DFT results

compound	case	functional	remark	magnitude of the electrostatic potential step across a lone α-In2Se3 layer on this lattice [V]	2D elastic constant C11 of one layer [N/m]	2D elastic constant C12 of one layer [N/m]
α-In2Se3/α-In2Se3 bilayer (top layer fourfold side down, bottom layer fourfold side up) undergoing interlayer translation from AcBbA BcCaB to AcBbA CaAbC	atomic planes listed from the bottom, A/B/C for anions and a/b/c for cations	r²SCAN+rVV10	not checked against measurements	1.364	75.8	30.2